Computed values

Task: estimate the r2SCAN+U shifted to the HSE06 gap result for the strontium nickel tantalum oxide Sr$_{3}$NiTa$_{2}$O$_{9}$ in P$\bar{3}$m1.
Answer: static index of refraction (electronic only) 2.03, clamped-ion dielectric permittivity ε(∞) 4.11, optical constant n at 589 nm 2.07, long-wavelength refractive-index anisotropy 0.013, birefringence value (Δn) at λ = 589 nm 0.014 and V-number 35

Q: What does r2SCAN+rVV10 give for C$_{12}$H$_{9}$ClFNO$_{3}$ in P$\bar{1}$?
A: The 45 component of the elastic stiffness tensor in Voigt notation is 1.8 GPa, the 46 component of the elastic stiffness tensor in Voigt notation is 0.1 GPa and the 56 component of the elastic stiffness tensor in Voigt notation is -0.3 GPa.

Q: What does r²SCAN give for the Ba-Au-In compound Ba$_{2}$AuIn$_{2}$ in C2/m?
A: The reflectance (λ = 450 nm) is 45 %, the reflectance (λ = 550 nm) is 42 %, the reflectance (λ = 633 nm) is 45 % and the reflectance (λ = 650 nm) is 47 %.

Task: estimate the HSE06 result for C18H16CuNa2O16 in P-1.
Answer: maximum absolute site-projected moment within Cu spheres 0.74 μ_B